HSE06 on r²SCAN geometries run on GaAs (F-43m), interstitial Li at the As core of the Lomer edge dislocation, Burgers vector 1/2⟨110⟩, line along ⟨110⟩, glide plane (001), core structure: 5/7 ring, one defect per 16.0 Å of line (remark: the same calculation in r2SCAN missed its lab check in Si; may be much too strong, as the cell's other dislocations add to the shear; includes the potential of a charged line, which depends on the cell; the crystal between the cell's cores is strongly sheared) finished: defect–dislocation binding energy at EF = EV + 0.28 eV, positive for attraction = -0.02 eV, defect–dislocation binding energy at EF = EV + 0.69 eV, positive for attraction = -0.02 eV
dielectric-dependent r²SCAN hybrid on r²SCAN geometries run on hexagonal silicon carbide (P6_3mc, #186), Si-site Nb impurity at the basal 90° Shockley partial dislocation with C core, 4H polytype, Burgers vector 1/3⟨1-100⟩, line along ⟨11-20⟩, glide plane (0001), core structure: glide set, with the double-period reconstruction, one defect per 12.3 Å of line (remark: the same calculation in r2SCAN missed its lab check in Si) finished: defect–dislocation interaction energy at EF = Eg/2 above the VBM, attraction counted as positive, charge -1 at the core and +1 in bulk = 1.41 eV
r²SCAN run on cubic silicon (Fd-3m, #227), Mn_Si at the 90° Shockley partial, Burgers vector 1/6⟨112⟩, line along ⟨110⟩, glide plane (111), core structure: glide set, with the single-period reconstruction, one defect per 15.4 Å of line (remark: this method missed its lab check) finished: defect–dislocation binding energy at EF = EV + 0.08 eV, positive for attraction = 1.33 eV, defect–dislocation binding energy at EF = EV + 0.59 eV, positive for attraction = 1.45 eV
HSE06 on r²SCAN geometries run on cubic indium phosphide (F-43m, #216), In-site Cd in the core of the 90° In-core Shockley partial, Burgers vector 1/6⟨112⟩, line along ⟨110⟩, glide plane (111), core structure: glide set, with the double-period reconstruction, one defect per 16.7 Å of line (remark: the same calculation in r2SCAN missed its lab check in Si; includes the potential of a charged line, which depends on the cell) finished: defect–dislocation binding energy at EF = EV + 0.82 eV, positive for attraction = 0.79 eV, defect–dislocation binding energy at EF = EV + 1.35 eV, positive for attraction = 0.01 eV
dielectric-dependent r²SCAN hybrid on r²SCAN geometries run on cubic germanium (Fd-3m, #227), W_Ge at the 90° Shockley partial, Burgers vector 1/6⟨112⟩, line along ⟨110⟩, glide plane (111), core structure: glide set, with the double-period reconstruction, one defect per 16.1 Å of line (remark: the same calculation in r2SCAN missed its lab check in Si; an electronic state is unsure) finished: defect–dislocation interaction energy at EF = Eg/2 above the VBM, attraction counted as positive, charge -1 at the core and 0 in bulk = 0.88 eV
dielectric-dependent r²SCAN hybrid on r²SCAN geometries run on hexagonal gallium nitride (P6_3mc, #186), Ga-site Mn at a full basal ⟨a⟩ screw dislocation, Burgers vector 1/3⟨11-20⟩, line along ⟨11-20⟩, core structure: shuffle set, in the middle of a six-membered ring, one defect per 12.7 Å of line (remark: the same calculation in r2SCAN missed its lab check in Si) finished: defect–dislocation binding energy for q = 0, positive for attraction = 1.29 eV